Within HSE06, SrAl2ZrO6 (space group R32) is found to have a calculated E_g (direct) of 5.025 eV.